Computed values

AgRa₂ReS₄O₂ [I4/mmm] by OFR2 (remark: doubtful: the cell and its end members may not have kept one structure) → ΔE_mix vs. Fm-3m AgRa₂ReO₆ and Fm-3m AgRa₂ReS₆ -16.92 meV atom⁻¹